Simulation summary

ordered MoS$_{1.25}$Se$_{0.75}$ (space group Pm, No. 6), +1.6% biaxial strain in (001), no Poisson relaxation by GFN1-xTB (tight binding) -> hole effective mass (harmonic mean over directions) 1.573 m0